Formula & Symmetry & Method & Remark & Excess enthalpy over a mechanical mixture of Pm$\bar{3}$m Pd$_3$Sn and Pm$\bar{3}$m Ag$_3$Sn [meV/atom] \\
\hline
tetragonal Ag$_5$PdSn$_2$ & #139 & rSCAN & doubtful: it includes the strain energy of another functional's geometry & 3.250 \\
tetragonal Ag$_2$PdSn & #123 & DFT-r2SCAN & doubtful: the cell and its end members may not have kept one structure & -5.817 \\